First-principles data

- Er2O2Se (space group P-3m1), at 300 K: r²SCAN cubic anharmonic force as a percentage of the harmonic force at classical thermal displacements 14, four-phonon scattering as a percentage of all scattering of heat-carrying phonons 6, percentage contribution of tunneling to thermal conductivity 1
- Ga2Te2S (space group Cc, #9), 300 K: r2SCAN+rVV10 cubic anharmonic force as a percentage of the harmonic force at classical thermal displacements 19, four-phonon scattering as a percentage of all scattering of heat-carrying phonons 11, percentage contribution of tunneling to thermal conductivity 1
- scheelite-type CaSeO4, 600 K: r²SCAN cubic anharmonic force as a percentage of the harmonic force at classical thermal displacements 21, four-phonon scattering as a percentage of all scattering of heat-carrying phonons 11, percentage contribution of tunneling to thermal conductivity 20
- Ba9Ge4O (space group I4/m, #87), 300 K: r²SCAN cubic anharmonic force as a percentage of the harmonic force at classical thermal displacements 20, four-phonon scattering as a percentage of all scattering of heat-carrying phonons 15, percentage contribution of tunneling to thermal conductivity 31